Calculated properties

formula	space group	theory	remark	excess enthalpy over a mechanical mixture of Amm2 Zr2Ru3NiSi3 and Amm2 Zr2Ru3NiGe3 [meV/atom]
Zr2Ru3NiSi2Ge	Amm2	r²SCAN	doubtful: the cell and its end members may not have kept one structure	21.80